Within HSE06-D3(BJ)//r²SCAN+rVV10, the reaction [C6H6N]* + LaCp3 → C5H5* + [C6H6N]La(C5H5)2 (LaCp3 = tris(cyclopentadienyl)lanthanum) at a full inhibitor layer of aniline (bound by aniline + OH* → C6H6N* + H2O; 4.2 per nm²) on a-HfO2 slab with 6.7 surface OH per nm² (lateral cell area: 1.19 nm²) (remark: not checked against measurements; one patch of a glass that a learned potential made) is found to have a reaction energy (from the separated reactants to the adsorbed products) of 0.39 eV and a reaction energy (from the separated reactants to the separated products) of 1.98 eV.
Within transition-state theory on optB88-vdW//r²SCAN+rVV10, the reaction Ru(tmm)(CO)3 → Ru(tmm)(CO)2* + CO* (Ru(tmm)(CO)3 = tricarbonyl(trimethylenemethane)ruthenium) at a full inhibitor layer of pinacolborane (bound by HBpin → BC6H12O2* + ½ H2; 2.5 per nm²), less one molecule per cell, on bare Ru(0001) (1.57 nm² cell, gas at 10 Pa) (remark: not checked against measurements; from a constrained structure, not a true saddle; the product can fall back, so it assumes a further step that takes 1 s; with estimated vibrations) is found to have a log10 of the net rate per site in s⁻¹, ignoring competing reactions (150 °C) of 2.7, a log10 of the net rate per site in s⁻¹, ignoring competing reactions (250 °C) of 2.2 and a log10 of the net rate per site in s⁻¹, ignoring competing reactions (350 °C) of 1.8.
The reaction [C2H5S]* + Hf(NMe2)4 → NMe2* + [C2H5S]Hf(NMe2)3 (Hf(NMe2)4 = tetrakis(dimethylamido)hafnium) at a full inhibitor layer of diethyl disulfide (bound by Et2S2 → 2 C2H5S*; 2.7 per nm²) on pristine W(110) (surface cell area 1.48 nm², p = 10 Pa) was studied in transition-state theory on r²SCAN+rVV10 (remark: not checked against measurements; with estimated vibrations), where its log10 of the prefactor of the reaction from the adsorbed state in s⁻¹ (250 °C) equals 8.5.
Within HSE06-D3(BJ)//r²SCAN+rVV10, the reaction O-H* + RuO4 → O-RuO3(OH)* at a full inhibitor layer of (dimethylamino)dimethyl(octyl)silane (bound by SiMe2(nOct)(NMe2) + H* → SiC10H23* + C2H7N; 2.8 per nm²) on amorphous SiO2 with 4.1 OH per nm² (1.45 nm² cell) (remark: not checked against measurements; its electronic state is in doubt; one patch of a glass that a learned potential made; the slab has a lower form) is found to have a reaction energy (from the separated reactants to the adsorbed products) of 1.44 eV.
Within transition-state theory on optB88-vdW//r²SCAN+rVV10, the reaction Ru(tmm)(CO)3 → Ru(tmm)(CO)2* + CO* (Ru(tmm)(CO)3 = tricarbonyl(trimethylenemethane)ruthenium) at a full inhibitor layer of 1,3-diisopropylimidazol-2-ylidene (bound by IiPr → IiPr*; 1.3 per nm²) on pristine Cu(111) (surface cell area 1.48 nm², p = 10 Pa) (remark: not checked against measurements; from a constrained structure, not a true saddle; the inhibitors move aside, over an unknown barrier; the product can fall back, so it assumes a further step that takes 1 s; the top may be a constrained point on the way into the layer; with estimated vibrations) is found to have a log10 of the net rate per site in s⁻¹, ignoring competing reactions (150 °C) of -10.3, a log10 of the net rate per site in s⁻¹, ignoring competing reactions (250 °C) of -10.9 and a log10 of the net rate per site in s⁻¹, ignoring competing reactions (350 °C) of -11.2.
The reaction Mn(iPr-amd)2 → Mn(iPr-amd)* + iPr-amd* (Mn(iPr-amd)2 = bis(N,N'-diisopropylacetamidinato)manganese) on bare TiN(100) (1.78 nm² cell) was studied in optB88-vdW//r²SCAN+rVV10 (remark: r2SCAN+rVV10 missed its lab check on barriers; from a constrained structure, not a true saddle), where its activation barrier (from the adsorbed state) equals 0.89 eV and its transition-state energy (relative to the separated reactants) equals -1.67 eV.